Simulation summary

GaCr5Ge2 (I4/mcm, No. 140), double counting: fixed, kelvin: 600 / PBEsol+DMFT at 600 K with a fixed double counting, paramagnetic / Eg (DMFT, paramagnetic): 0.0 eV / largest long-lived local moment along one axis in paramagnetic DMFT: 2.6 μB / highest DMFT-calculated instantaneous local moment along the quantization axis: 3.21 μB
GaMoFe2 (Fm-3m, No. 225), double counting: fixed, kelvin: 600 / PBEsol+DMFT at 600 K with a fixed double counting, paramagnetic / Eg (DMFT, paramagnetic): 0.0 eV / mass enhancement m*/m from DFT+DMFT: 2.4 / γ_DMFT per f.u.: 31.6 mJ/(mol K²) / largest long-lived local moment along one axis in paramagnetic DMFT: 0.8 μB / highest DMFT-calculated instantaneous local moment along the quantization axis: 1.93 μB